Computed values

Bi2SbAsSe3Te3, sheet, +2% biaxial strain in its plane by r2SCAN+SOC (remark: doubtful) => electron affinity 5.35 eV
WSeTe, sheet by LDA (remark: doubtful) => electron affinity 3.21 eV
GaBCO, sheet by HSE03 (remark: doubtful) => electron affinity 4.20 eV
SnPtSe4, sheet, using the SnPtS4 cell parameters by HSEsol => electron affinity 4.53 eV
WSSe, sheet by PBEsol => electron affinity 3.69 eV
SnPbTe2, sheet by PBE+SOC (remark: doubtful) => electron affinity 3.69 eV
GaS, sheet, +2.4% biaxial strain in its plane by WC => electron affinity 4.04 eV
antimony oxysulfide (Sb2OS2), sheet by LDA => electron affinity 3.74 eV
ordered Hf0.5Zr0.5Se2, sheet by HSEsol => electron affinity 5.02 eV
Mn2AsPS6, sheet, under an in-plane biaxial strain of +1.5% by r²SCAN (remark: doubtful) => electron affinity 5.61 eV
HfSn3S8, sheet by LDA => electron affinity 6.14 eV
WSe2, sheet by HSE06 => electron affinity 3.48 eV
BiSbS3, sheet, under an in-plane biaxial strain of +2.4% by PBE (remark: doubtful) => electron affinity 5.50 eV
InSbSe2Te, sheet by PBEsol (remark: doubtful) => electron affinity 5.00 eV
SnCdSe2, sheet by LDA (remark: doubtful) => electron affinity 4.18 eV
HfSnS4, sheet, +1.5% uniaxial strain along the shortest lattice vector by LDA => electron affinity 6.45 eV
ordered Cd0.5Zn0.5Cl2, sheet, under an in-plane biaxial strain of +0.5% by r²SCAN => electron affinity 3.60 eV
Zr2SnSe6, sheet by PBE => electron affinity 5.88 eV
ordered W0.5Mo0.5SSe, sheet by LDA => electron affinity 4.19 eV
zirconium molybdate (ZrMo2O8), sheet, uniaxial strain ε_yy = +1.6%, y in-plane and ⊥ shortest lattice vector by PBE+U => electron affinity 5.33 eV
germanium selenide (GeSe), sheet, +2.4% uniaxial strain along the shortest lattice vector by HSE06@PBE => electron affinity 3.33 eV
copper indium sulfide (CuInS2), sheet by PBE => electron affinity 4.56 eV
Sb2O2ClBr, sheet, +4.8% uniaxial strain in its plane, at right angles to a shortest lattice vector by HSE06@PBE => electron affinity 4.41 eV
Bi2ScIn3Sb2Te12, sheet, +3% biaxial strain in its plane by RPBE => electron affinity 4.89 eV